Simulation summary

amorphous InGaZnO_x (In/Ga/Zn molar ratio 3/1/1), In atom (bonded to 5 O; to 6 O without the defect; 3.93 Å from the defect) at an O vacancy holding one H (charge -1; as H on metal; the missing O was bonded to 3 In and 1 Ga; nearest metals Ga at 1.6 Å, In at 1.8 Å, In at 2.3 Å, In at 2.7 Å and In at 3.4 Å)
functional: r2SCAN meta-GGA
remark: such values missed their lab check, which had only other elements; a learned potential made the glass; metals trap two of the electrons, and in HSE06 such forms are almost never as stable as charge +1
¹¹⁵In nuclear quadrupole coupling constant (C_Q): 216 MHz
electric field gradient asymmetry parameter: 0.48

InN:S (P6₃mc) with [S] = 8.9×10²⁰ cm⁻³ (2.78% of N sites), periodic charge-neutral doping, pristine r2SCAN lattice constants, SOC not included
functional: TASK on r²SCAN geometries
remark: not checked against measurements
E_F − E_C (rigid-band approximation, undoped host at the same electron concentration): 1.530 eV
electronic density of states at E_F from the undoped band structure, rigidly filled with the same number of conduction electrons: 1.5e+21 per eV per cm³

SiCl4* on Mo3Si(110) (Si-terminated) with 7.4 Br per nm² pre-adsorbed, 1.35 nm² surface supercell
functional: RPBE//rev-vdW-DF2
remark: the same calculation in rev-vdW-DF2 missed its lab check on clean surfaces
E_ad (negative = bound): 0.19 eV
change in E_ads with respect to the pristine surface (positive = less strongly bound): -0.11 eV

amorphous Ga2O3 (a-Ga2O3), O atom (bonded to 3 Ga; 2.72 Å from the defect) at an O vacancy holding two H (charge 0; as two H on metals; the missing O was bonded to 3 Ga; nearest metals Ga at 1.8 Å, Ga at 1.9 Å, Ga at 2.0 Å, Ga at 2.8 Å and Ga at 3.2 Å)
functional: r2SCAN meta-GGA
remark: such values missed their lab check; a learned potential made the glass
¹⁷O NMR quadrupolar coupling parameter C_Q: 3.12 MHz
electric field gradient asymmetry parameter: 0.57

amorphous InGaZnO_x (In/Ga/Zn molar ratio 2/1/2), Ga atom (bonded to 5 O; 3.87 Å from the defect) at an O vacancy holding one H (charge +1; as H on metal; the missing O was bonded to 2 In and 1 Zn; nearest metals In at 2.1 Å, Zn at 2.5 Å, Zn at 2.6 Å, In at 2.7 Å and Zn at 3.2 Å)
functional: r2SCAN meta-GGA
remark: such values missed their lab check; a learned potential made the glass
quadrupole interaction constant C_Q of the ⁷¹Ga nucleus: -18.5 MHz
electric field gradient asymmetry parameter: 0.22

aqueous cleavage of the Sn-O bond of Sn(CH3)2(OH)-OSn(OH)2CH3 (a cluster model of a tin-oxo resist) by water, model with 3 extra explicit waters, bond hydrolysis in pure water
functional: ωB97M-V/SMD//B3LYP-D4
remark: this method missed its lab check; rough, as its top isn't a saddle; the metal has fewer neighbors than in many solids, so may react far more easily than its film; the metal may hold too few waters; ωB97M-V's barriers on metals are below measured ones; forms with a further bridge, which can be much lower, were left out
effective activation Gibbs energy at 25 °C (maximum rise above the lowest preceding minimum, reactants included): 26.3 kJ mol⁻¹
per-bond log10 TST rate (rate in s⁻¹) in water alone at T = 25 °C: 8.2

InGaZnO4 quenched into the amorphous state at 270 K ps⁻¹, In atom (bonded to 6 O; 3.22 Å from the defect) at interstitial H (charge -1; as a hydroxyl; nearest metals In at 2.4 Å, In at 2.6 Å, Zn at 2.6 Å, Zn at 2.8 Å and Ga at 2.9 Å)
functional: HSE06 on r²SCAN geometries
remark: such values missed their lab check, which had only other elements; a learned potential made the glass; it may ionize in a larger cell; metals trap two of the electrons, and in HSE06 such forms are almost never as stable as charge +1; includes a lasting rearrangement of the glass
¹¹⁵In nuclear quadrupole coupling constant (C_Q): 291 MHz

cubic W (wolfram) (Pm-3n, cubic), solute Ca atoms
functional: PBEsol on r²SCAN geometries
remark: the same calculation in r2SCAN missed its lab check on differences between solutes
equilibrium vacancy-mechanism diffusion activation energy Q, measured from its lowest-energy site: 5.78 eV

otherwise H-covered 4H-SiC(0001) with bilayer steps, reaction CH3Cl(g) → CH3* + Cl* (dissociative adsorption) at two neighbouring atoms of a step's edge (bare C and bare C), 2.62 nm² cell
functional: transition-state theory on RPBE//r²SCAN+rVV10
remark: r2SCAN+rVV10 missed its lab check on barriers; a higher saddle may lie on the way; a spin crossing wasn't calculated
log10 of the number of barrier crossings per second per free site from the gas at 1 Torr, 1100 °C: -3.2
log10 of the number of barrier crossings per second per free site from the gas at 1 Torr, 1350 °C: -2.2
log10 of the number of barrier crossings per second per free site from the gas at 1 Torr, 1600 °C: -1.4

Mn6 cluster adsorbed on monolayer MoSe2, unreacted adsorbed state
functional: HSE06+D3(BJ)//r²SCAN+rVV10
remark: the same calculation in r2SCAN+rVV10 missed its lab check; the program warned about an electronic state; its magnetic state differs between methods; the flat form isn't level
energy of the non-flat (heaped or upright) geometry referenced to the flat-lying geometry: -0.30 eV

regular C-C bond with added NH near the interface of SiO2 on the polar faces of 4H-SiC (model 4), depth 1.1 Å in the 4H-SiC, SiO2 on Si-face (0001), interface 1
functional: HSE06 hybrid DFT
remark: one site in one model; the defect moves or rebonds away from this site
net spin moment, q = 0: 0.00 μ_B

bare Pt(111), reaction W(CO)6 → W(CO)5* + CO* (dissociative adsorption), 1.07 nm² cell
functional: RPBE//r²SCAN+rVV10
remark: not checked against measurements; its electronic state is in doubt
adsorption energy prior to reaction, negative for binding: -0.06 eV
energy of the product relative to the separated reactants: -0.98 eV
E(product, best site found) − E(separated reactants): -1.04 eV